First-principles data

- beta-Si3N4, C-vacancy pair (C_Si–V_N), charge 0, spin 1/2, on the N site with 3 Si at a mean 1.73 Å, about Cs symmetry, nucleus: N with 1 C at 1.46 Å and 2 Si at 1.76 to 1.78 Å, 1.46 Å from the atom with the most spin, mean of 2 alike: PBEsol on HSE06 geometries (remark: the sign means little, as η is near 1) e²Qq/h (¹⁴N) -3.27 MHz